Computed values

The reaction C3H9Si* + NH3 → C3H11NSi + H* at a full inhibitor layer of (dimethylamino)trimethylsilane (bound by SiMe3(NMe2) + H* → SiC3H9* + C2H7N; 2.8 per nm²) on amorphous SiO2 surface bearing 4.1 OH groups per nm² (1.45 nm² cell, gas at 10 Pa) was studied in transition-state theory on HSE06-D3(BJ)//r2SCAN+rVV10 (remark: r2SCAN+rVV10 missed its lab check on layers' densities and losses; one patch of a glass that a learned potential made; the loss may only thin the layer; the slab has a lower form), where its log10 of the net turnover frequency in s⁻¹ at 150 °C, neglecting competing reactions equals -12.3, its log10 of the net turnover frequency in s⁻¹ at 250 °C, neglecting competing reactions equals -9.9, its log10 of the net turnover frequency in s⁻¹ at 350 °C, neglecting competing reactions equals -8.3 and its log10 of the net turnover frequency in s⁻¹ at 450 °C, neglecting competing reactions equals -7.1.
The reaction [C4H4N]* + Mo(CO)6 → [C4H4N]Mo(CO)5* + CO at a full inhibitor layer of pyrrole (bound by pyrrole → C4H4N* + ½ H2; 4.7 per nm²), less one molecule per cell, on bare W(110) (1.48 nm² cell, gas at 10 Pa) was studied in transition-state theory on r2SCAN+rVV10 (remark: not checked against measurements; from a constrained structure, not a true saddle; the final products' energy is unknown; with estimated vibrations), where its log10 of the net turnover frequency in s⁻¹ at 150 °C, neglecting competing reactions equals -33.6, its log10 of the net turnover frequency in s⁻¹ at 250 °C, neglecting competing reactions equals -27.7 and its log10 of the net turnover frequency in s⁻¹ at 350 °C, neglecting competing reactions equals -23.6.
The reaction MoOCl4 → MoCl4* + O* at a full inhibitor layer of aniline (bound by aniline → C6H6N* + ½ H2; 2.6 per nm²) on pristine Mo(110) (1.54 nm² cell, gas at 10 Pa) was studied in transition-state theory on rev-vdW-DF2//r2SCAN+rVV10 (remark: not checked against measurements; each molecule is taken to wait as the bound ion; from a constrained structure, not a true saddle; the adsorbed precursor is ionized, so this holds only at about one per cell; the product can fall back, so it assumes a further step that takes 1 s; with estimated vibrations), where its log10 of the net turnover frequency in s⁻¹ at 250 °C, neglecting competing reactions equals -4.9, its log10 of the net turnover frequency in s⁻¹ at 400 °C, neglecting competing reactions equals -3.9 and its log10 of the net turnover frequency in s⁻¹ at 550 °C, neglecting competing reactions equals -3.6.
The reaction N-H* + Ru(EtCp)(dmpd) → N-Ru(dmpd)* + EtCpH (Ru(EtCp)(dmpd) = (2,4-dimethylpentadienyl)(ethylcyclopentadienyl)ruthenium) at a full inhibitor layer of acetylacetone (enol) (bound by Hacac + NH2* → C5H7O2* + NH3; 3.4 per nm²), less one molecule per cell, on amorphous Si3N4 with surface densities of 4.3 NH2 and 4.3 NH per nm² (1.16 nm² cell, gas at 10 Pa) was studied in transition-state theory on rev-vdW-DF2//r2SCAN+rVV10 (remark: not checked against measurements; a spectator ligand has slipped on or left its metal; crowded by its periodic images; its edge-sharing tetrahedra may be unusually reactive; one patch of a glass that a learned potential made; the slab has a lower form; with estimated vibrations), where its log10 of the net turnover frequency in s⁻¹ at 150 °C, neglecting competing reactions equals -34.3, its log10 of the net turnover frequency in s⁻¹ at 250 °C, neglecting competing reactions equals -28.3 and its log10 of the net turnover frequency in s⁻¹ at 350 °C, neglecting competing reactions equals -24.1.